Calculated properties

Q: What does RPBE//r2SCAN+rVV10 give for the etch step HF(g) → F (on 3 Zn) + H (on 1 O), with the surface's O-Zn parted (HF splitting its H-F bond, starting over Zn and O) on fluorinated w-ZnO(10-10) bearing 11.9 F per nm² (cell area 1.34 nm²) (remark: not checked against measurements; other bonds change too; the surface is metastable, as it has a lower form)?
A: The energy of the same dissociation (from the separated reactants to its lowest product found, which may be bonded otherwise than in the equation) is -0.28 eV.